DFT results

formula & space group & system & theory & median group velocity of heat-carrying phonons along the direction of highest thermal conductivity [km/s] & median τ of heat-carrying phonons along the κ$_{max}$ direction [ps] \\
\hline
ZrS2 & P63mc & at 300 K & r2SCAN+rVV10 & 3.3 & 16 \\